{"formula": "BaO6SrTiZr", "sg": "Pmmm", "xc": "rigid-ion Morse (force field)", "remark": "doubtful: the cell and its end members may not have kept one structure", "energy of mixing from Ba2ZrTiO6 and Sr2ZrTiO6 in the P4/mmm structure [meV/atom]": 1.152}